First-principles data

An O atom (bonded to 1 In and 2 Zn at 1.82 to 2.14 Å) in underdense amorphous InGaZnO₄ of density 5.53 g/cm³ (non-defective cell, melt-quench realization 2) was studied in LAK on r2SCAN geometries (remark: such values missed their lab check; a learned potential made the glass), where its C_Q(¹⁷O) equals 4.25 MHz.
The etch step (*O)2SiF2 + H(g) → (*O)SiHF2 + *O• (H• breaking the Si-O back bond, from the Si side; once the site has reacted with 1 HF) on α-cristobalite SiO₂(101) slab with a surface concentration of 4.9 F atoms per nm² (1.63 nm² surface cell) was studied in rev-vdW-DF2//r2SCAN+rVV10 (remark: not checked against measurements), where its ΔE_ads before reaction (negative if bound) equals -0.07 eV and its ΔE (separated reactants → product, best site) equals 1.46 eV.
Within LDA on r2SCAN+rVV10 geometries, a freestanding HfO₂ membrane with (101) faces and 4 cation layers, derived from the polar oIII polymorph (Pca2_1) ([001] polar axis, 1×2 in-plane supercell, 1 extra O²⁻ on the positive surface and 1 missing from the negative surface per 73 Å²) (remark: not checked against measurements) is found to have a parent-crystal ΔE vs. bulk monoclinic (P21/c) of 48.6 meV per cation.
The band of the Ge-H stretch of GeH bonded to three Si (one mode per cell) at the reacting site after the step GeH4(g) → GeH3* + H* (at neighbouring atoms of two dimers in one row (bare Ge and bare Ge)) on bare Si(001) slab with the (2×1) reconstruction (cell area 2.4 nm²) was studied in r2SCAN+rVV10 (remark: not checked against measurements; this method's intensities are noisy on Si and Ge, and weak ones by twofold or more; the product may have lower forms), where its infrared intensity per cell for polarization perpendicular to the surface equals 16 km/mol.
The step running along the [1̄21̄0] direction on the (101̄0) facet of ruthenium metal (P6₃/mmc) ((202̄1) vicinal slab, no reconstruction, step height 1 layer, terrace width 8.5 Å, short first interlayer spacing on the terrace, second-lowest-energy step-edge termination (PBEsol), minimum coordination number 6 at Ru) was studied in DFT (PBEsol) (remark: such dipoles came out smaller than the few measured ones), where its step-edge dipole p_step per unit cell along the step (positive if the work function drops) equals 0.292 D.